DFT results

formula  symmetry  case  method  remark  εs
scandium gallium nitride (ScGaN₂)  P3m1  -  PBEsol  -  13
GaAl3As4  Amm2  -3% uniaxial strain along [100]  r2SCAN+D3(BJ)-ATM  -  11
Sc5In2N7  C2/m  C2/m order with 38% unlike pairs  PBE  doubtful  51
Al₃PAs₂  Cmc2₁  +3% uniaxial strain along [010], other dimensions held  PBEsol  -  12